Computed values

Calculations on In3PSb2 in Imm2 with AM05 yield an elastic Debye temperature of 220.5 K.

With PBEsol, we obtain for Cu<sub>2</sub>InBSe<sub>4</sub> in I-4, No. 82 an elastic Debye temperature of 284.2 K.

With LDA, we obtain for RbCuS in P63/mmc an elastic Debye temperature of 305.3 K.

With PBEsol, we obtain for La<sub>2</sub>CdSi in Fm-3m, No. 225 an elastic Debye temperature of 209.5 K.